* ZnC4H2O4 [C2/c, no. 15], P on the C site (next to 1 H), 6.25% P-doped: DFT-HSE06 (remark: doubtful) calculated max. energy gap near E_F 2.252 eV
* CaCl6Mn, neutral Mn on the Cl site in a sheet, 32 atoms per supercell: DFT-HSE06 (remark: doubtful: a label or description may not fit the structure that was computed) calculated max. energy gap near E_F 1.272 eV, calculated energy gap between occupied and unoccupied states 1.272 eV, net spin magnetisation per cell 20 μB, maximum spin magnetic moment on a single atom 4.265 μB
* ordered Mg0.125Cd0.25Zn0.625O [Pm, no. 6], neutral O vacancy (site 3 of 8), 32 atoms per supercell: optB88-vdW calculated max. energy gap near E_F 1.254 eV, calculated energy gap between occupied and unoccupied states 1.254 eV
* Cs3RbBr4 [I4/mmm], Na substituting for Rb, 1 in 5: DFT-PBEsol calculated max. energy gap near E_F 4.149 eV, calculated energy gap between occupied and unoccupied states 4.149 eV